Computed values

When a freestanding 0.71 nm (111) film of Al3Sc (Pm-3m) (3 atomic layers, with 3.5 N atoms/nm² adsorbed in an ordered layer on the top face) is calculated with r2SCAN meta-GGA, the DOS at E_F per conductor atom is 0.560 states/(eV atom).
We ran PBEsol + non-self-consistent spin-orbit coupling on rescaled r2SCAN geometries on an isolated [110] nanowire with a diameter of 0.63 nm, made of Nb (Im-3m) (8 atoms per repeat) and found that its density of states at the Fermi level is 0.763 states/(eV atom).
When randomly distributed substitutional B on Si sites in WSi2 (I4/mmm) (5.8 per 100 lattice sites, or 9% of the Si sites) is calculated with LDA on PBEsol geometries, the density of states at the Fermi level is 0.27 states/(eV atom).
We ran GGA-PBEsol on randomly placed Si vacancies in VSi2 (P6222) (12.2 per 100 lattice sites, or 18% of the Si sites) (remark: the lattice partly rebuilt itself on relaxing; a cell changed shape, which a film might not allow) and found that its density of states at the Fermi level is 0.61 states/(eV atom).
We ran LDA on PBEsol geometries on randomly located silicon vacancy defects (V_Si) in MoSi2 (I4/mmm) (3.2 per 100 lattice sites, or 5% of the Si sites) and found that its density of states at the Fermi level is 0.45 states/(eV atom).
We ran LDA on PBEsol geometries on randomly distributed substitutional Ni on Si sites in NiSi (Pnma) (12.0 per 100 lattice sites, or 24% of the Si sites) (remark: the lattice partly rebuilt itself on relaxing; a cell changed shape, which a film might not allow) and found that its density of states at the Fermi level is 0.45 states/(eV atom).
We ran GGA-PBEsol on randomly distributed substitutional Si on Ta sites in TaC (Fm-3m) (5.8 per 100 lattice sites, or 12% of the Ta sites) and found that its density of states at the Fermi level is 0.28 states/(eV atom).
We ran r2SCAN on PBEsol geometries on randomly located tungsten vacancy defects (V_W) in W2N (I4_1/amd) (12.0 per 100 lattice sites, or 18% of the W sites) and found that its density of states at the Fermi level is 0.39 states/(eV atom).